HSE06 predicts that NiCoGeSi in Pmn2<sub>1</sub> (remark: doubtful: it includes the strain energy of another functional's geometry) has a formation energy from the elements of -0.29 eV/atom.
PET-OMat-S+D3(BJ) (machine-learned potential) gives SrGeN<sub>2</sub> in I-42d a formation energy from the elements of -0.74 eV/atom.
BLYP gives Mg4HgS5 in R3m a formation energy from the elements of -1.39 eV/atom.
LDA predicts that PtHfS<sub>3</sub>Te in P3m1 (remark: doubtful: it includes the strain energy of another functional's geometry) has a formation energy from the elements of -0.86 eV/atom.
PBEsol+D3 predicts that SnIn<sub>2</sub>CdN<sub>4</sub> in I-42m has a formation energy from the elements of -0.13 eV/atom.
rev-vdW-DF2 gives Ba2YPdO6 in Fm-3m (remark: doubtful: it includes the strain energy of another functional's geometry) a formation energy from the elements of -2.43 eV/atom.
r²SCAN+SOC gives AuCaRbS<sub>2</sub> in Cmme a formation energy from the elements of -1.41 eV/atom.
SevenNet-0 (machine-learned potential) gives Ag<sub>3</sub>Ru in P-6m2 a formation energy from the elements of 0.31 eV/atom.
LDA gives TaFe2In in Fm-3m a formation energy from the elements of -0.17 eV/atom.
LDA gives VBiTe in Pmn21 (remark: not the ground state) a formation energy from the elements of -0.03 eV/atom.
PBEsol predicts that SrPdRuGe2 in I-4m2 has a formation energy from the elements of -0.63 eV/atom.
TM predicts that Pd9AlSn2 in P-3m1 has a formation energy from the elements of -0.58 eV/atom.
vdW-DF-C09 gives SnHgPb<sub>2</sub>Te<sub>4</sub> in R3m (remark: doubtful: it includes the strain energy of another functional's geometry) a formation energy from the elements of -0.28 eV/atom.
r²SCAN+rVV10+SOC predicts that AlIn<sub>2</sub>PdPt<sub>2</sub>Ti<sub>3</sub> in Amm2 (remark: doubtful: it includes the strain energy of another functional's geometry) has a formation energy from the elements of -0.72 eV/atom.
PET-OMat-S (machine-learned potential) predicts that TaLaBa<sub>2</sub>Se<sub>6</sub> in R-3 has a formation energy from the elements of -1.52 eV/atom.
HSE06 predicts that Ga<sub>2</sub>AlMoSc<sub>2</sub> in C2/m has a formation energy from the elements of -0.52 eV/atom.
r²SCAN+rVV10 gives Al<sub>3</sub>RhCo<sub>2</sub> in P4/mmm (remark: doubtful: it includes the strain energy of another functional's geometry) a formation energy from the elements of -0.76 eV/atom.
r2SCAN predicts that ordered CdSe<sub>0.6</sub>Te<sub>0.4</sub> in R3m has a formation energy from the elements of -0.67 eV/atom.
PBEsol gives MgRuAgSi in F-43m a formation energy from the elements of -0.07 eV/atom.
PBEsol predicts that Al<sub>2</sub>NP in Pmn2<sub>1</sub> has a formation energy from the elements of -0.78 eV/atom.
LDA predicts that Zn<sub>3</sub>Cu<sub>2</sub>O<sub>5</sub> in R3m (remark: doubtful: it includes the strain energy of another functional's geometry) has a formation energy from the elements of -1.26 eV/atom.
BLYP gives Zn5CdTe5Se in Cm (remark: doubtful: it includes the strain energy of another functional's geometry) a formation energy from the elements of -0.54 eV/atom.
PET-OMat-S (machine-learned potential) predicts that Rh<sub>2</sub>Cd in Fd-3m has a formation energy from the elements of 0.06 eV/atom.
r²SCAN-L gives MgY3C in Pm-3m a formation energy from the elements of -0.32 eV/atom.
HSE06 gives ordered Ag<sub>2</sub>SnSe<sub>0.5</sub>S<sub>1.5</sub>Te in P1 a formation energy from the elements of -0.28 eV/atom.
PBEsol predicts that Al<sub>3</sub>P<sub>2</sub>As in C222 has a formation energy from the elements of -0.53 eV/atom.
r²SCAN+D3(BJ) gives CuAuLaCa in F-43m (remark: doubtful: it includes the strain energy of another functional's geometry) a formation energy from the elements of -0.48 eV/atom.
PBEsol gives Pb3CdTe4 in Cmmm a formation energy from the elements of -0.33 eV/atom.
LAK gives Ba2ZnCd in P4/mmm a formation energy from the elements of -0.26 eV/atom.
PBEsol gives Ag<sub>2</sub>SrSe<sub>2</sub> in I4/mmm a formation energy from the elements of -0.81 eV/atom.
HSE06 gives LiNbRhGa in F-43m a formation energy from the elements of -0.67 eV/atom.
PBEsol gives Zn<sub>2</sub>Ag<sub>2</sub>TeO<sub>6</sub> in C2/m a formation energy from the elements of -0.93 eV/atom.